DFT-PBE run on (1 0 0) monoclinic CsRbGa2S4 surface in C2, No. 5, slab thickness = 10.6 Å finished: average nearest-neighbour interatomic distance = 2.576 Å, extent of the slab's atomic coordinates along the surface normal = 9.427 Å, min. internuclear distance = 2.298 Å
DFT (LDA) run on VO2(R), (0 0 1) surface plane, slab thickness = 4.1 Å finished: surface energy γ = 1.91 J/m2
DFT-PBEsol run on (11-20) NiAs-type NiSb surface, slab thickness = 5.9 Å finished: DOS within ~0.4 eV of EF = 0.677 states/eV per atom
HSE06@PBE run on (11-20) rhombohedral Li2SbNbO6 surface in R-3, No. 148, slab thickness = 10.4 Å finished: computed lowest direct bandgap = 3.945 eV
DFT-PBE run on cubic Fe8CN in Fm-3m, No. 225 finished: volume = 10.9 Å³/atom
AM05 run on cubic CdO in Fm-3m, No. 225 (remark: doubtful: it includes the strain energy of another functional's geometry) finished: formation energy per atom = -1.07 eV/atom; vs experimental value: formation enthalpy -258.2 kJ/mol (fcc, 298 K)
DFT (LDA) run on NiSi, slab cut parallel to the (100) plane, thickness ≈ 8 Å, Ge substituted for the outermost Si finished: DOS within ~0.2 eV of EF = 0.577 states/eV per atom
optB88-vdW run on Fe7Co5Pt2 in Cmmm finished: magnetic moment per atom = 2.05 Bohr magnetons per atom
DFT (LDA) run on InGaS2 in P-6m2, neutral Ga vacancy, 32-atom cell (remark: doubtful) finished: total spin magnetic moment of the cell = 0.347 Bohr magnetons, highest spin moment of any atom = 0.025 Bohr magnetons
DFT-r2SCAN run on Sc2O3 in R-3c, Pb substituting for Sc, 6.25% Pb finished: total spin magnetic moment of the cell = 1 Bohr magnetons, highest spin moment of any atom = 0.150 Bohr magnetons
LDA (VWN) run on (1 1 1) fcc Au surface, slab thickness = 12.0 Å finished: DOS within ~0.2 eV of EF = 0.319 states/eV per atom
DFT (LDA) run on rhombohedral MgHfO3 in R-3, No. 148 finished: volume = 11.1 Å³/atom
MACE-MPA-0+D3(BJ) (machine-learned potential) run on trigonal In8Te2Se3S3 in P3m1, No. 156 finished: volume = 30.2 Å³/atom
DFT-PBEsol run on (1 0 0) tetragonal HfZrAl6 surface in I4mm, No. 107, slab thickness = 4.0 Å finished: work function Φ = 4.07 eV
DFT-r2SCAN run on wurtzite MgTe in P63mc, (11-20) surface, 16.0 Å film (remark: doubtful: it includes the strain energy of another functional's geometry) finished: surface energy γ = 0.36 J/m2
PET-OMAD-S (machine-learned potential) run on Sc2Nb2BC in Cm finished: formation energy per atom = -0.34 eV/atom